First-principles data

Within rigid-ion Morse (force field), ordered Mg0.5Zn0.5O in No. 156 ((0001) in-plane biaxial strain of -2%) is found to have a volume per atom of 12 A^3/atom.
Within r2SCAN+SOC, Ba2SrCaAg in P4/mmm is found to have a volume per atom of 52 A^3/atom.